| Crystal | System | Method | Remark | Result |
|---|---|---|---|---|
| β-Si3N4(0001) with 6.0 NH2 and 6.0 NH per nm² | reaction Si-N-H* + AlCl3 → Si-N-AlCl2* + HCl (next cycle's ligand exchange; following N-H* + SiCl4 → N-SiCl3* + HCl and then N-SiCl3* + NH3 → N-SiCl2(NH2)* + HCl and then N-SiCl2(NH2)* + NH3 → N-SiCl(NH2)2* + HCl and then N-SiCl(NH2)2* + NH3 → N-Si(NH2)3* + HCl; the grafted Si is bonded to one NH of the surface), 1.50 nm² cell | r²SCAN+rVV10 | so low a frequency is only rough | transition-state ν_imag (lower bound) 72 cm-1 |
| Ge(110), with one H on each top Ge atom | etch step (*Ge)(*GeH)2GeF + HCl(g) → (*GeH)2GeClF + *GeH (HCl breaking the Ge-Ge back bond), 1.36 nm² cell | r²SCAN+rVV10 | so low a frequency is only rough | transition-state imaginary frequency ν‡ (lower limit) 193 cm-1 |
| bare GaP(110) slab | etch step *GaCl + Cl2(g) → *GaCl-Cl + Cl (on 1 P), where Cl is shared with Ga (Cl2 splitting its Cl-Cl bond; once the site has reacted with 1 Cl2), 1.25 nm² surface cell | r²SCAN+rVV10 | the molecule first splits at other atoms; the saddle covers only a later part of the step; so low a frequency is only rough | transition-state imaginary frequency ν‡ (lower limit) 80 cm-1 |